Calculated properties

PBEsol gives LiCaAs [P63/mmc] (on the lattice of LiSrAs) a computed band gap of 1.15 eV.
SG4 predicts that Cu₂CdGeTeSSe₂ [Cm] has an E_form of -0.26 eV atom⁻¹.
r2SCAN+D3(BJ)-ATM gives YTaO₄ [C2/m] (remark: doubtful) a harmonic average of the effective mass of holes over crystal directions of 8.776 mₑ.
HSE06 predicts that CaMg3Au4 [P4/mmm] has an atomic volume of 19.4 Å³ per atom.
SevenNet-0 (machine-learned potential) predicts that SrThCl6 [R-3] (remark: doubtful: it relaxed to a cell whose proportions differ from the given one's by over 8%) has a stiffness matrix element C44 of 5.40 GPa, an isotropic Poisson ratio (VRH) of 0.193, an isotropic aggregate VP of 1.877 km/s, a shear sound speed (polycrystalline) of 1.158 km/s and a Debye temperature derived from elastic moduli of 114.1 K.
rVV10 predicts that AlIn₃Se₈ [Cm] (remark: doubtful: the cell and its end members may not have kept one structure) has an enthalpy of mixing ΔH_mix from the C2/m end members InSe₂ and AlSe₂ of 16.25 meV/atom.
HSE06+D3 predicts that AgH₄MoNS₄ [I4̄] has a computed min. direct gap of 2.432 eV.
r2SCAN gives InAlP₂ [P3m1] (-2.25% uniaxial strain along [0001]) a total energy per atom referenced to zero strain of 5.503 meV/atom and a uniaxial stress σ (positive in tension) of -3.382 GPa.